Compound, Symmetry, Case, Functional, Remark, Result
Ge₄H, -, sheet, GGA-PBE, -, unit-cell edge length a 4.065 angstrom; thickness d from the bottommost to the topmost atom 13.82 angstrom
ordered NaTa₀.₅Nb₀.₅S₃, "R3, rhombohedral", -, GGA-PBE, -, ΔE_f -0.93 eV/atom
Mn₂CaP₂, "P-3m1, trigonal", -, r²SCAN, -, N(E) within ~0.2 eV of E_F 0.540 states/eV per atom; spin polarization ratio near the Fermi energy -2.10 %; maximum local spin moment 2.455 Bohr magnetons
ordered Zr₀.₂₅Ti₀.₇₅N, "Cmmm, orthorhombic", -, revPBE, -, N(E) within ~0.4 eV of E_F 0.427 states/eV per atom
Hf₄C₃N, "Pm-3m, cubic", "Oᵢ⁰ center, 32-atom cell, from the pure elements", MACE-MPA-0 (machine-learned potential), -, E_f 0.50 eV
(11-20)-oriented ordered Sn₀.₅Ge₀.₅ surface, "R-3m, rhombohedral", "8.8 Å film, hydrogen-capped", BLYP, doubtful: it includes the strain energy of another functional's geometry, γ (relative to bulk and molecular H₂) 0.269 J m⁻²
TiNbO4, P-421m, -, GGA-PBE, "doubtful: the run may have ended in a false, metastable or unconverged electronic or spin state", N(E) within ~0.4 eV of E_F 0.509 states/eV per atom; spin polarization ratio near the Fermi energy 31.30 %; maximum local spin moment 0.254 Bohr magnetons
(010)-oriented B₃SbAs₂ surface, "Imm2, orthorhombic", 10.5 Å film, r²SCAN, -, E_vac − E_CBM 4.65 eV
BiNbLi₂O₆, "R-3, rhombohedral", -, GGA-PBEsol, -, computed electronic band gap 1.19 eV
ZrMg₄N₄, "P-43m, cubic", "Na_Mg center (site 2 of 2), 1 in 16", GGA-PBE, -, substitution energy E_sub 2.49 eV
Zn₂MgCd₃O₆, "P31m, trigonal", -, MACE-MPA-0 (machine-learned potential), -, ΔE_f -1.52 eV/atom
(11-20)-oriented YNaAsBr surface, "R3m, rhombohedral", 12.4 Å film, HSE06@PBE, -, computed electronic band gap 2.35 eV